{"compound": "a single Bi adatom on W(110)", "method": "r2SCAN+rVV10", "remark": "this method missed its lab check on metal adatoms", "adsorption energy from the free atom (negative if bound) [eV]": -4.539}
{"compound": "single lead atom on the (0001) face of ruthenium", "method": "RPBE", "remark": "the same calculation in r2SCAN+rVV10 missed its lab check on metal adatoms", "adsorption energy from the free atom (negative if bound) [eV]": -3.585}
{"compound": "isolated W adatom on Ta(110) with 25% Cr in the top layer", "method": "RPBE", "remark": "the same calculation in r2SCAN+rVV10 missed its lab check on metal adatoms; the added element's arrangement is assumed", "adsorption energy from the free atom (negative if bound) [eV]": -6.522}
{"compound": "lone germanium adatom on bare cubic-phase TaN(100) with a distorted structure", "method": "r2SCAN+rVV10", "remark": "not checked against measurements; the slab's magnetism may be an artefact; a soft, vacancy-free slab, unlike the real crystal", "adsorption energy from the free atom (negative if bound) [eV]": -4.044}
{"compound": "isolated Mo adatom on Al(111) with 25% In in the top layer", "method": "RPBE", "remark": "the same calculation in r2SCAN+rVV10 missed its lab check on metal adatoms; the adatom is metastable, as it's lower once it enters or rearranges the surface; functionals disagree on its spin; the added element's arrangement is assumed", "adsorption energy from the free atom (negative if bound) [eV]": -3.496}
{"compound": "isolated Fe adatom on siloxane-terminated α-quartz SiO2(0001)", "method": "HSE06+D3(BJ)//r2SCAN+rVV10", "remark": "the same calculation in r2SCAN+rVV10 missed its lab check on metal adatoms", "adsorption energy from the free atom (negative if bound) [eV]": -0.153}
{"compound": "a single Zr adatom on bare MgO(100)", "method": "r2SCAN+rVV10", "remark": "this method missed its lab check on metal adatoms; functionals disagree on its spin", "adsorption energy from the free atom (negative if bound) [eV]": -1.865}
{"compound": "single Mo atom adsorbed on the Ag(111) surface at a biaxial tensile strain of 3%", "method": "DFT-PBEsol", "remark": "the same calculation in r2SCAN+rVV10 missed its lab check on metal adatoms", "adsorption energy from the free atom (negative if bound) [eV]": -2.208}
{"compound": "single hafnium atom on the (0001) face of osmium", "method": "r2SCAN+rVV10", "remark": "this method missed its lab check on metal adatoms", "adsorption energy from the free atom (negative if bound) [eV]": -7.702}
{"compound": "single bismuth atom on the (0001) face of zinc", "method": "RPBE", "remark": "the same calculation in r2SCAN+rVV10 missed its lab check on metal adatoms", "adsorption energy from the free atom (negative if bound) [eV]": -1.612}
{"compound": "a single Zn adatom on bare monoclinic HfO2(-111)", "method": "rev-vdW-DF2", "remark": "the same calculation in r2SCAN+rVV10 missed its lab check on metal adatoms", "adsorption energy from the free atom (negative if bound) [eV]": -0.263}
{"compound": "single Ta adatom on monolayer h-BN under 1.5% of biaxial tension", "method": "HSE06+D3(BJ)//r2SCAN+rVV10", "remark": "the same calculation in r2SCAN+rVV10 missed its lab check on metal adatoms; functionals disagree on its spin", "adsorption energy from the free atom (negative if bound) [eV]": -0.706}